First-principles data

Task: estimate the r2SCAN+rVV10 result for polar orthorhombic (Pca21) ZrO<sub>2</sub> (clamped to the polar phase's (101) plane at +1% biaxial strain, in its own lowest orientation).
Answer: ECN of Zr 6.7, mean Zr bond length 2.152 angstrom, ECN of O 3.4 and mean O bond length 2.151 angstrom